{"compound": "LaScTe", "space_group": "P4/nmm, no. 129", "method": "PBE", "lattice constant a [Å]": 4.434, "lattice constant c [Å]": 8.584, "density [g/cm³]": 6.129, "mean distance to the nearest neighbour [Å]": 3.139, "shortest distance between two atoms [Å]": 3.079}
{"compound": "SnGe3", "space_group": "R3m, no. 160", "method": "r2SCAN", "lattice constant a [Å]": 4.181, "lattice constant c [Å]": 20.50}
{"compound": "α-LiGaO2", "space_group": "R-3m", "experimental value": "a = 2.911, c = 14.47 Å (α, trigonal); LiGaO2 (orthorhombic, point group mm2, Pna21): density 4.187 g/cm³ (single crystal)", "method": "LDA", "lattice constant a [Å]": 2.877, "lattice constant c [Å]": 14.15, "density [g/cm³]": 5.338, "mean distance to the nearest neighbour [Å]": 2.008, "shortest distance between two atoms [Å]": 1.977}
{"compound": "Cr3Si-type Nb3Al", "system": "Sn substituting for Al, 1-in-8 replacement", "method": "r2SCAN", "lattice constant a [Å]": 5.195, "mean distance from the doped site to its 12 nearest neighbours [Å]": 2.964, "change in volume per atom [%]": 0.913}
{"compound": "Bi3SbSe2Te4", "space_group": "Cm, no. 8", "method": "PBEsol", "lattice constant a [Å]": 20.09, "lattice constant b [Å]": 4.275, "lattice constant c [Å]": 7.389, "β of the conventional cell [°]": 98.21}
{"compound": "TiSi", "space_group": "Cmmm, no. 65", "system": "In substituting for Si, 1-in-16 doping, with +0.8% equibiaxial strain parallel to (010)", "method": "PBEsol", "lattice constant a [Å]": 3.660, "lattice constant b [Å]": 4.135, "lattice constant c [Å]": 3.816, "mean distance from the doped site to its 12 nearest neighbours [Å]": 2.807, "change in volume per atom [%]": 1.529}
{"compound": "BaSrZrTiO6", "space_group": "P4_2/m, no. 84", "system": "Hf substituting for Zr, 1-in-4 replacement", "method": "PBEsol", "lattice constant a [Å]": 5.703, "lattice constant c [Å]": 8.081, "mean distance from the doped site to its 6 nearest neighbours [Å]": 2.072, "change in volume per atom [%]": -0.169}
{"compound": "6H-SiC", "system": "Al substituting for Si (site 1 of 3), 1-in-24 replacement", "method": "PBE", "lattice constant a [Å]": 3.099, "lattice constant c [Å]": 15.25, "mean distance from the doped site to its 4 nearest neighbours [Å]": 1.986, "change in volume per atom [%]": 0.684}
{"compound": "SiO2", "space_group": "C2", "system": "N substituting for O (site 3 of 5), 1 in 16", "method": "PBEsol", "lattice constant a [Å]": 7.624, "lattice constant b [Å]": 12.08, "lattice constant c [Å]": 4.976, "mean distance from the doped site to its 2 nearest neighbours [Å]": 1.704, "change in volume per atom [%]": 1.325}
{"compound": "Bi7Sb", "space_group": "R3m, no. 160", "method": "PBE", "lattice constant a [Å]": 9.127, "lattice constant c [Å]": 12.10}
{"compound": "GeSi7", "space_group": "P21/m", "system": "Sb substituting for Si (site 4 of 7), 1 in 28", "method": "r2SCAN", "lattice constant a [Å]": 6.732, "lattice constant b [Å]": 3.895, "lattice constant c [Å]": 12.85, "mean distance from the doped site to its 4 nearest neighbours [Å]": 2.569, "change in volume per atom [%]": 1.549}
{"compound": "MgCd4Zn3O8", "space_group": "Pm, no. 6", "method": "r2SCAN", "lattice constant a [Å]": 8.131, "lattice constant b [Å]": 3.395, "lattice constant c [Å]": 8.142, "β of the conventional cell [°]": 95.20}
{"compound": "In3Al2P5", "space_group": "Cm, no. 8", "method": "PBE", "lattice constant a [Å]": 7.069, "lattice constant b [Å]": 4.082, "lattice constant c [Å]": 16.86}
{"compound": "TiPtS2Se2", "space_group": "P-3m1", "system": "Sb substituting for Pt, 1 in 4", "method": "rev-vdW-DF2", "lattice constant a [Å]": 3.564, "lattice constant c [Å]": 11.15, "mean distance from the doped site to its 6 nearest neighbours [Å]": 2.565, "change in volume per atom [%]": 2.172}
{"compound": "LaH2F", "space_group": "P6/mmm, no. 191", "method": "PBEsol", "lattice constant a [Å]": 4.138, "lattice constant c [Å]": 4.610}
{"compound": "TeSe", "space_group": "P2, no. 3", "method": "r2SCAN+D3(BJ)", "lattice constant a [Å]": 5.482, "lattice constant b [Å]": 4.370, "lattice constant c [Å]": 7.757, "β of the conventional cell [°]": 90.90}
{"compound": "MgZnSe2", "space_group": "P-4m2, no. 115", "system": "Fe substituting for Mg, 1-in-8 replacement", "method": "PBE", "lattice constant a [Å]": 4.120, "lattice constant c [Å]": 5.877, "mean distance from the doped site to its 4 nearest neighbours [Å]": 2.470, "change in volume per atom [%]": -0.964}
{"compound": "W4SeTe7", "space_group": "P3m1", "method": "rVV10", "lattice constant a [Å]": 3.565, "lattice constant c [Å]": 28.26}
{"compound": "TiTaAl6", "space_group": "P4/mmm", "system": "under +1% of biaxial strain in the (001) plane", "method": "PBE", "lattice constant a [Å]": 3.887, "lattice constant c [Å]": 8.580}
{"compound": "HfZrCN", "space_group": "R3m", "system": "P substituting for C, 1 in 7", "method": "r2SCAN", "lattice constant a [Å]": 3.296, "lattice constant c [Å]": 16.14, "mean distance from the doped site to its 6 nearest neighbours [Å]": 2.464, "change in volume per atom [%]": 3.080}
{"compound": "MgIn3", "space_group": "I4/mmm, no. 139", "method": "PBE", "lattice constant a [Å]": 4.578, "lattice constant c [Å]": 9.700}
{"compound": "ferroelectric LiTaO3", "system": "Zr substituting for Ta, 1-in-8 replacement", "method": "PBE", "lattice constant a [Å]": 5.209, "lattice constant c [Å]": 14.02, "mean distance from the doped site to its 6 nearest neighbours [Å]": 2.096, "change in volume per atom [%]": 1.306}
{"compound": "TaNbAsP", "space_group": "Pmm2", "method": "PBE", "lattice constant a [Å]": 3.396, "lattice constant b [Å]": 3.409, "lattice constant c [Å]": 11.60}
{"compound": "KMo3S3", "space_group": "P6_3/m, no. 176", "system": "W substituting for Mo, 1-in-12 replacement", "method": "PBEsol", "lattice constant a [Å]": 8.746, "lattice constant c [Å]": 4.401, "mean distance from the doped site to its 10 nearest neighbours [Å]": 2.606, "change in volume per atom [%]": 0.113}